Task: estimate the PBEsol result for ZrSiC2 (space group No. 186).
Answer: ρ 4.539 g/cm^3, mean nearest-neighbor separation 1.972 angstrom, lattice parameter along the a axis 3.286 angstrom and average of the 4 shortest interatomic distances from the Zr site 2.139 angstrom

Q: What does PBEsol give for Mg5Cd3S8 (space group No. 16)?
A: The ρ is 3.182 g/cm^3, the mean nearest-neighbor separation is 2.459 angstrom, the lattice parameter along the a axis is 5.695 angstrom, the cell parameter along the b axis is 5.726 angstrom and the lattice constant c is 11.45 angstrom.

Task: estimate the PBEsol result for CdZnSiTe4 (space group No. 40).
Answer: ρ 5.416 g/cm^3, mean nearest-neighbor separation 2.582 angstrom, lattice parameter along the a axis 8.851 angstrom, cell parameter along the b axis 8.871 angstrom and lattice constant c 11.19 angstrom

Q: What does PBE give for ZrTeO4F2 (space group Pmmm)?
A: The ρ is 4.042 g/cm^3, the mean nearest-neighbor separation is 1.956 angstrom, the lattice parameter along the a axis is 3.931 angstrom, the cell parameter along the b axis is 4.233 angstrom, the lattice constant c is 7.921 angstrom and the average of the 6 shortest interatomic distances from the Te site is 1.974 angstrom.

Task: estimate the PBEsol result for NiFe (space group R-3m).
Answer: ρ 8.823 g/cm^3, mean nearest-neighbor separation 2.474 angstrom, lattice parameter along the a axis 2.474 angstrom, lattice constant c 12.20 angstrom and closest interatomic contact involving nickel 2.474 angstrom
Experiment gives NiFe (tetrataenite, P4/mmm) a density of 8.275 g/cm³ (calculated from cell).

Task: estimate the PBEsol result for YSc3InN5 (space group Cmcm).
Answer: ρ 5.576 g/cm^3, mean nearest-neighbor separation 2.249 angstrom, lattice parameter along the a axis 4.605 angstrom, cell parameter along the b axis 22.96 angstrom and lattice constant c 4.605 angstrom

Q: What does PBEsol give for Li2MgIn (space group Fm-3m)?
A: The ρ is 3.480 g/cm^3, the mean nearest-neighbor separation is 2.873 angstrom, the lattice parameter along the a axis is 6.634 angstrom and the average of the 8 shortest interatomic distances from the In site is 2.873 angstrom.

Q: What does r2SCAN give for YSn2 (space group Fd-3m)?
A: The ρ is 6.635 g/cm^3, the mean nearest-neighbor separation is 3.244 angstrom, the lattice parameter along the a axis is 8.677 angstrom and the average of the 6 shortest interatomic distances from the Sn site is 3.068 angstrom.

Task: estimate the PBE result for ScZn5 (space group No. 191).
Answer: ρ 6.331 g/cm^3, mean nearest-neighbor separation 2.644 angstrom, lattice parameter along the a axis 5.184 angstrom, lattice constant c 4.191 angstrom and mean distance between the Zn site and its first-shell neighbors 2.581 angstrom

Task: estimate the PBEsol result for PtPdSi (space group I-4m2).
Answer: ρ 11.97 g/cm^3, mean nearest-neighbor separation 2.458 angstrom, lattice parameter along the a axis 4.043 angstrom, lattice constant c 5.594 angstrom and average of the 4 shortest interatomic distances from the Pd site 2.458 angstrom

Task: estimate the PBE result for NbW (space group Cmmm).
Answer: ρ 13.56 g/cm^3, mean nearest-neighbor separation 2.797 angstrom, lattice parameter along the a axis 3.238 angstrom, cell parameter along the b axis 4.562 angstrom, lattice constant c 4.588 angstrom and average of the 8 shortest interatomic distances from the Nb site 2.803 angstrom

Q: What does PBEsol give for Ti4CN3 (space group No. 221) (-0.5% uniaxial strain along [110])?
A: The ρ is 5.421 g/cm^3, the mean nearest-neighbor separation is 2.108 angstrom, the minimum first-shell distance around C is 2.108 angstrom, the largest C–ligand distance in the first coordination shell is 2.114 angstrom and the ⟨ε⊥⟩ is 0.117 %.

Task: estimate the r2SCAN result for GaBNAs (space group Pmn21).
Answer: ρ 5.558 g/cm^3, mean nearest-neighbor separation 1.796 angstrom, lattice parameter along the a axis 3.293 angstrom, cell parameter along the b axis 5.650 angstrom, lattice constant c 5.443 angstrom and average of the 3 shortest interatomic distances from the As site 2.078 angstrom

Task: estimate the PBEsol result for chalcopyrite AgGaTe2 (remark: doubtful).
Answer: ρ 5.986 g/cm^3
Experiment gives it a density of 6.05 g/cm³ (chalcopyrite, X-ray).

Q: What does PBEsol give for In2AsSb (space group No. 8)?
A: The ρ is 7.180 g/cm^3, the mean nearest-neighbor separation is 2.803 angstrom, the lattice parameter along the a axis is 6.348 angstrom, the cell parameter along the b axis is 5.682 angstrom, the lattice constant c is 6.286 angstrom and the lattice parameter β (conventional cell) is 119.6 degrees.

Task: estimate the PBEsol result for V2WNb (space group No. 225).
Answer: ρ 10.73 g/cm^3, mean nearest-neighbor separation 2.670 angstrom, lattice parameter along the a axis 6.165 angstrom and average of the 8 shortest interatomic distances from the Nb site 2.670 angstrom